amorphous SiO2 with 4.1 OH per nm², band of the bend of OH bonded to Si (the highest in wavenumber of 3 such; one mode per cell) at the reacting site before the step O-H* + (O)2Hf(NEtMe)2* → (O)3Hf(NEtMe)* + HNEtMe (earlier: Hf(NEtMe)4 binds at O-H and loses NEtMe as HNEtMe, then the grafted group loses NEtMe as HNEtMe to another O-H), 1.5 nm² cell by rev-vdW-DF2 (remark: such values missed their lab check in r2SCAN+rVV10; one small patch, and a learned potential made the glass) -> ν̃_harm 1126 1/cm